| formula | symmetry | theory | result |
|---|---|---|---|
| AgNiAuF6 | P-31c | r2SCAN+U | elastic stiffness C11 100 GPa; elastic stiffness C12 73.0 GPa; elastic stiffness C13 46.3 GPa; elastic stiffness C33 45.5 GPa; elastic stiffness C44 17.5 GPa; elastic stiffness C15 5.0 GPa |
| Sr3Zn3Si2 | Cmcm | r²SCAN | maximum ρλ over the transport axes 59.7 ×10⁻¹⁶ Ω m² |
| NaVO2(IO3)2·H2O | P21 | r2SCAN+rVV10 | number of electrons in occupied 2p states per O atom 4.9; occupied O 2p band centre relative to the VBM -2.36 eV |
| matlockite-type BaHCl | - | r2SCAN shifted to the HSE06 gap | ordinary-ray index of refraction at a wavelength of 589 nm 1.87; refractive index n in the crystallographic c direction at λ = 589 nm 1.86 |
| Sc3GaO6 | R-3 | r2SCAN + spin-orbit coupling | r2SCAN gap with SOC 4.96 eV |
| Ca2MgBi2 | Cmc21 | r2SCAN+rVV10 | mean Bader charge on calcium atoms 1.40 e; mean Bader charge on magnesium atoms 1.48 e; mean Bader charge on bismuth atoms -2.14 e |
| Zr6PtBi | Pm-3 | r²SCAN | density of states at the Fermi level with spin-orbit coupling 0.53 per eV per atom |
| PtV2S6 | C2/m | r2SCAN+rVV10 | number of electrons in occupied 5d states per Pt atom 8.2; normalized first moment of the occupied Pt 5d projected density of states about E_F -4.14 eV; number of electrons in occupied 3d states per V atom 3.7; normalized first moment of the occupied V 3d projected density of states about E_F -2.57 eV; number of electrons in occupied 3p states per S atom 4.4; normalized first moment of the occupied S 3p projected density of states about E_F -3.26 eV |
| Ir3Zn2Ga2 | R-3m | r²SCAN | calculated bandgap 0.00 eV |
| ThZr2F12 | C2/m | r²SCAN | modulus of rigidity 53.7 GPa; tensile modulus 138 GPa; Poisson ratio (ν) 0.29; ρ_calc 5.18 g/cm3; modulus of hydrostatic compression 107 GPa; universal elastic anisotropy index 0.34 |
| MnBr4 | C2/c | r2SCAN+U+rVV10 | magnetization 0.26 T; spin polarization at the Fermi level 95 % |
| Ca2MgIn | Fm-3m | r²SCAN | modulus of rigidity 21.9 GPa; tensile modulus 53.7 GPa; Poisson ratio (ν) 0.23; ρ_calc 3.14 g/cm3; modulus of hydrostatic compression 33.0 GPa; universal elastic anisotropy index 3.0 |